Simulation summary

Compound & Case & Functional & Remark & Shortest As–Si interatomic distance involving the solute [Å] & Bader charge on the As solute atom [e] & Hirshfeld magnetic moment of the As solute [μ_B] & Voronoi volume VV of solute As [Å3] \\
\hline
As substituting for Si at the Σ5 (001) twist grain boundary in diamond-cubic Si & most stable site, charge 0, one solute atom per 1.48 nm² & r2SCAN meta-GGA & a carrier is delocalized, so it depends on the cell's size & 2.34 & -0.93 & 0.06 & 20.3 \\